Computed values

GGA-PBE predicts that NdCoNi2B4 in Pm has an average of the 7 shortest interatomic distances from the Nd site of 2.671 Å.